Calculations on gaseous Hf(SiH3)Cl2 (name: dichloro(silyl)hafnium) with ωB97M-V//ωB97X-D3(BJ) (remark: not checked against measurements; a ground state's spin is unsure) yield an adiabatic EA of 1.34 eV.

With ωB97M-V//ωB97X-D3(BJ), we obtain for gaseous ZrCl2(NHMe) (name: dichloro(methylamido)zirconium) (remark: not checked against measurements) an adiabatic EA of 0.87 eV.

With ωB97M-V//ωB97X-D3(BJ), we obtain for gaseous LaCl(NMe2) (name: chloro(dimethylamido)lanthanum) (remark: not checked against measurements) an adiabatic EA of 0.86 eV.

Calculations on gaseous SeF5 (name: selenium pentafluoride) with CCSD(T)//ωB97X-D3(BJ) yield an adiabatic EA of 5.17 eV.

Calculations on gaseous C2H5Cl (name: chloroethane) with r2SCAN-D4//ωB97X-D3(BJ) (remark: not checked against measurements) yield an AEA to a weakly bound anionic complex of fragments of 0.37 eV.

Calculations on gaseous SiEt2Cl (name: chlorodiethylsilicon) with r2SCAN-D4//ωB97X-D3(BJ) (remark: this method's mean absolute error is over its lab check's limit) yield an adiabatic EA of 1.41 eV.

Calculations on gaseous AsH2(OMe) (name: methoxyarsine) with ωB97M-V//ωB97X-D3(BJ) (remark: not checked against measurements; the ion is at best metastable) yield an adiabatic EA of -0.40 eV and a vertical electron detachment energy of the anion of 0.68 eV.

With ωB97M-V//ωB97X-D3(BJ), we obtain for gaseous V(NH2)4 (name: tetraamidovanadium) (remark: not checked against measurements) an adiabatic EA of 0.75 eV.

With B2GP-PLYP-D3(BJ)//ωB97X-D3(BJ), we obtain for gaseous Bi(vinyl)3 (name: trivinylbismuth) (remark: not checked against measurements; the ion is at best metastable) an adiabatic EA of -0.28 eV and a vertical electron detachment energy of the anion of 0.53 eV.

With ωB97M-V//ωB97X-D3(BJ), we obtain for gaseous SiCl(OMe2) (name: chloro(dimethyl ether)silicon) (remark: not checked against measurements) an AEA to a weakly bound anionic complex of fragments of 0.68 eV.

Calculations on gaseous Fe(CO)5 (name: pentacarbonyliron) with B2GP-PLYP-D3(BJ)//ωB97X-D3(BJ) (remark: not checked against measurements; the double hybrid and the other functionals disagree; spin-contaminated) yield an adiabatic EA of -1.17 eV and a vertical electron detachment energy of the anion of 0.49 eV.

With r2SCAN-D4//ωB97X-D3(BJ), we obtain for gaseous Ta(OMe)5 (name: pentamethoxotantalum) (remark: not checked against measurements; the ion is at best metastable) an adiabatic EA of -0.38 eV and a vertical electron detachment energy of the anion of 0.40 eV.